Calculated properties

With vdW-DF-cx, we obtain for a (100) film of MoAl (film thickness ~8 Å) a work function Φ of 3.89 eV. Calculations on the (10-10) surface of LaScNi2Ga2 in P-3m1 (11.0 Å film) with PBEsol yield a work function Φ of 4.41 eV. With HSE06, we obtain for a (101)-oriented surface of Y5Sn3 in #140 (10.8 Å thick) a work function Φ of 3.39 eV. With LDA, we obtain for the (110) surface of IrCoGe2 in P4/mmm (4.1 Å film) a work function Φ of 5.13 eV. Calculations on a neutral Se monovacancy (next to 2 Hf and 1 Ta) in a sheet of HfZrTa2Se8 (cell size N_atoms = 36) with PBEsol (remark: doubtful) yield a work function Φ of 4.93 eV. Calculations on the (010) surface of PtNi2Ag3O6 in C2/m (13.5 Å film) with r²SCAN+rVV10 yield a work function Φ of 5.28 eV. With HSE06, we obtain for a (11-20)-oriented surface of In3Se in #166 (9.8 Å thick) a work function Φ of 3.93 eV. Calculations on a (110) film of MgHfZrAg (thickness ~9 Å, Li replacing the outermost Ag atoms) with LDA yield a work function Φ of 3.89 eV. Calculations on a (110) film of Hf5RuRh4 (about 9 Å thick) with r²SCAN yield a work function Φ of 4.13 eV. Calculations on a (100)-oriented surface of BaAg3Sb2 in #12 (7.9 Å thick) with PBEsol yield a work function Φ of 3.50 eV. Calculations on a (110)-oriented surface of Rh5Pd in #123 (3.8 Å thick) with vdW-DF yield a work function Φ of 4.94 eV. Calculations on the (110) surface of Co4NiIn5 in P4/mmm (4.4 Å film) with HSE12 yield a work function Φ of 4.22 eV.